Calculated properties

Within r2SCAN on HSE06 geometries, a missing Ga atom in beta-gallia (No. 12) (charge -2, spin 1/2, on the Ga site with 4 O at a mean 1.84 Å, about Cs symmetry, nucleus: Ga with 4 O at 1.82 to 1.87 Å, 3.26 Å from the atom with the most spin, mean of 2 alike) (remark: the state is in doubt) is found to have a quadrupole coupling eQVzz/h of ⁶⁹Ga of 14.8 MHz and a net spin on the atom (in its Voronoi cell) of -0.001 electrons.
As at the N position next to a missing Ga atom in α-gallium mononitride (charge -2, spin 1/2, about Cs symmetry, nucleus: Ga with 4 N at 1.87 to 1.97 Å, 3.38 Å from the atom with the most spin, mean of 2 alike) was studied in r2SCAN on HSE06 geometries, where its quadrupole coupling eQVzz/h of ⁶⁹Ga equals -24.5 MHz and its net spin on the atom (in its Voronoi cell) equals -0.002 electrons.